Computed values

Calculations on Sr2IrIn2As3 (P-6m2) with r²SCAN with spin-orbit coupling yield a r2SCAN mean spin splitting at E_F of 133 meV.
Calculations on Ta₃C₂S (R3m, rhombohedral) with r²SCAN with spin-orbit coupling yield a r2SCAN mean spin splitting at E_F of 88 meV.
With r²SCAN with spin-orbit coupling, we obtain for InTaWAsSe2 (P3m1) a r2SCAN mean spin splitting at E_F of 68 meV.